DFT results

Task: estimate the r2SCAN result for SrAgZn2F8 (I-4).
Answer: formation energy per atom -2.60 eV per atom